{"compound": "Bi3Mn2Sb3O14", "space_group": "R-3m", "system": "(01-12) surface, ending in half a plane of Bi2Sb2 over O", "method": "r2SCAN+U", "surface relaxation Δz of the outer Bi atoms (relative to the slab center, outward positive) [angstrom]": -0.43, "surface relaxation Δz of the outer Sb atoms (relative to the slab center, outward positive) [angstrom]": -0.24}